DFT results

| crystal | space group | case | method | remark | result |
|---|---|---|---|---|---|
| monoclinic RuCo2Ni3Al6(100) surface | P2/m | 12.1 Å thin film | BLYP | - | WF 4.21 eV |
| NbCoB2 | Pnma | - | HISS | - | electronic DOS in a window of about ±0.4 eV centered on the Fermi energy 0.286 states/eV per atom |
| tetragonal In12GaSn3 | P4/mmm | neutral In vacancy defect (site 1 of 5), simulation box of 32 atoms | r2SCAN meta-GGA | - | mean radial displacement of the defect's first coordination shell (positive outward) -0.138 angstrom; largest host-atom relaxation distance 0.276 angstrom |
| orthorhombic Ba3HfTi2O9 | Amm2 | substitutional N on the O site (next to 2 Ti), 5.56% N-doped | r2SCAN meta-GGA | - | a-axis lattice constant 12.11 angstrom; unit cell dimension b 5.796 angstrom; c 5.840 angstrom; ⟨dNN⟩ (dopant site, 2-fold coordination) 2.036 angstrom; relative change in mean atomic volume 0.631 % |
| tetragonal Co2ZrSi2 | I4/mmm | substitutional Ge on the Co site, site fraction 1/10 | HSE06 hybrid DFT | doubtful: it includes the strain energy of another functional's geometry | ΔE_sub 2.32 eV |
| tetragonal MgMnP | P4/nmm | substitutional Sn on the Mg site, site fraction 1/8 | r2SCAN+rVV10 | - | ΔE_sub 2.19 eV |
| orthorhombic InAlSe3 | Cmc21 | neutral Se antisite on the Al site, 30-atom supercell, elemental reference states | rVV10 | - | formation enthalpy 3.25 eV |
| orthorhombic CsRb2TaS2Se2 | Fmm2 | - | LAK | - | reciprocal of the direction-averaged inverse hole effective mass 1.630 m_0 |